1. Hg₂Cd₄Se₂TeS₃ in C2: r²SCAN+D3(BJ) directionally averaged hole effective mass (harmonic mean) 0.199 m_0, formation energy referenced to the Imm2 phases of Cd₂HgSeTe₂ and Cd₂HgSeS₂ 17.84 meV per atom
2. RbK₃SeTe in R3m: DFT (PBEsol) (remark: doubtful) directionally averaged hole effective mass (harmonic mean) 2.135 m_0
3. Rb2AgRhH6 in P-3m1: DFT (PBEsol) directionally averaged hole effective mass (harmonic mean) 1.268 m_0, arithmetic mean of the Voigt and Reuss shear moduli 10.63 GPa, modulus of elasticity (Hill average) 27.51 GPa, c11 33.21 GPa, c12 11.89 GPa
4. CdMg₃O₄ in Cmmm: DFT (PBEsol) (remark: doubtful) directionally averaged hole effective mass (harmonic mean) 1.334 m_0
5. Cu₂BeCl₄ in I-42m: BEEF-vdW directionally averaged hole effective mass (harmonic mean) 2.717 m_0
6. HfPb2GeO8 in Cmmm: TASK directionally averaged hole effective mass (harmonic mean) 1.915 m_0
7. Pt₂Ti₂GeSi in R3m: MGGAC directionally averaged hole effective mass (harmonic mean) 0.705 m_0
8. MgTa2O6 in C2/m: DFT (PBEsol) (remark: doubtful) directionally averaged hole effective mass (harmonic mean) 2.886 m_0
9. Cd2Mg5Te7 in R3m: DFT (PBEsol) directionally averaged hole effective mass (harmonic mean) 0.404 m_0
10. Mg₆S₅Te in Cm: vdW-DF2 directionally averaged hole effective mass (harmonic mean) 0.554 m_0
11. Sr₆GeO₈ in Fm-3m: HLE17 directionally averaged hole effective mass (harmonic mean) 1.524 m_0
12. CaWS4 in I41/a: DFT (PBEsol) directionally averaged hole effective mass (harmonic mean) 1.153 m_0, arithmetic mean of the Voigt and Reuss shear moduli 13.23 GPa, modulus of elasticity (Hill average) 35.91 GPa, c11 70.19 GPa, c12 33.83 GPa, c13 32.21 GPa
13. RuPbTeO₆ in P312: r2SCAN meta-GGA directionally averaged hole effective mass (harmonic mean) 1.355 m_0, largest on-site spin moment 1.272 μ_B
14. Zn₃CdO₄ in P-4m2: SCAN directionally averaged hole effective mass (harmonic mean) 0.358 m_0
15. Lu3O4Br in P4/mmm: r2SCAN meta-GGA (remark: doubtful) directionally averaged hole effective mass (harmonic mean) 1.227 m_0
16. MgScRbBr₆ in P312: DFT (PBEsol) (remark: doubtful) directionally averaged hole effective mass (harmonic mean) 1.039 m_0